Simulation summary

We ran DFT-LDA on a 2D sheet of Bi2TeSe2 in C2/m (2 ML) and found that its electron affinity is 5.10 eV.
We ran MACE-MPA-0 (machine-learned potential) on Pb substituting for Ni in 1T-NiTe2 in P-3m1 (1 in 9) and found that its substitution energy is 1.49 eV.
When a neutral Sc vacancy (V_Sc) in ScAu3 intermetallic in P63/mmc (supercell size: 24 atoms, chemical potential limit: Sc-rich) is calculated with DFT (PBE), the formation energy is 2.90 eV.
When a neutral Mg vacancy (V_Mg) in rutile MgF2 (supercell size: 24 atoms, chemical potential limit: Mg-rich) is calculated with r2SCAN meta-GGA, the formation energy is 14.00 eV.
When a (11-20) slab of Ti2CN in R-3m (4.5 Å thick film) is calculated with DFT (PBEsol), the mean distance to the nearest neighbour is 2.069 Å, the distance between the film's outermost nuclei is 3.136 Å and the shortest distance between two atoms is 2.029 Å.
When the (001) surface of SnSi3 in Cmcm (4.0 Å film, hydrogen-capped) is calculated with DFT (PBEsol), the ionization energy is 5.03 eV.
When a (110) slab of rock salt ZrN in Fm-3m (4.9 Å thick film) is calculated with DFT (PBE), the density of states within about 0.2 eV of the Fermi level is 0.625 states/eV per atom.
We ran DFT (PBEsol) on gallium aluminum antimonide (Ga4AlSb5) in R3m and found that its lowest optical phonon at the zone centre (negative if imaginary) is 32.93 cm⁻¹.
We ran DFT (PBEsol) on Pd5Pt3GeSi7 in Pm and found that its mean distance from Pt to its 10 nearest neighbours is 2.660 Å and its mean distance from Pd to its 10 nearest neighbours is 2.666 Å.
When a (10-10) slab of Nb2AlC MAX phase in P63/mmc (8.1 Å thick film) is calculated with DFT (PBE), the work function is 4.14 eV.
We ran r2SCAN meta-GGA on neutral interstitial In (In_i) in indium gallium phosphide (In4GaP5) in Cm (pure-element reservoirs, 30-atom supercell) and found that its formation energy is 3.10 eV.
When zirconium tungsten nitride (ZrWN2) in P-6 is calculated with DFT-LDA (remark: doubtful: it includes the strain energy of another functional's geometry), the formation energy is -1.41 eV/atom.